First-principles data

Formula, Space group, Functional, E_form [eV atom⁻¹]
tetragonal TiCo₂, #141, SevenNet-l3i5 (machine-learned potential), -0.35